H in a subsurface interstitial site of TiN(100), H adlayer at 9.8 at./nm² (7 at./cell), most weakly held atom buried at its energetically preferred site 2.15–4.3 Å down, rest of the layer still on the surface
functional: rev-vdW-DF2
maximum host displacement Δr_max due to all H atoms in the cell: 0.24 Å
substrate distortion energy E_dist per cell from all hydrogen atoms combined: 1.29 eV

atomic F on the Al-terminated γ-TiAl(110) surface, indices of the four-atom cell, the most weakly bound atom of an adsorbed layer of 10.2 F atoms/nm² (7 per cell), with the others left on the surface, most stable site
functional: rev-vdW-DF2
maximum host displacement Δr_max due to all F atoms in the cell: 1.02 Å
substrate distortion energy E_dist per cell from all fluorine atoms combined: 1.90 eV